Task: estimate the r²SCAN+rVV10 result for bis(cyclopentadienyl)cobalt adsorbed on a full inhibitor layer of acetylacetone (enol) (bound by Hacac → C5H7O2* + ½ H2; 2.5 per nm²), less one molecule per cell, on bare Ru(0001) surface (A = 1.57 nm² per cell).
Answer: d_min(C_molecule–Ru_surface) 2.91 Å, height of the precursor's Co relative to the undisturbed layer's topmost non-H atom 2.1 Å and net charge of the adsorbed molecule by Bader charge analysis 0.30 e

Q: What does r²SCAN+rVV10 give for 3-hexyne adsorbed on Ru(0001) surface covered by disordered RuO2 with 3.8 OH/nm² (Ru native-oxide model) (A = 1.57 nm² per cell) (remark: one patch of a glass that a learned potential made)?
A: The d_min(C_molecule–Ru_surface) is 2.06 Å, the maximum C-C bond elongation in the molecule upon adsorption is 5 % and the net charge of the adsorbed molecule by Bader charge analysis is 0.19 e.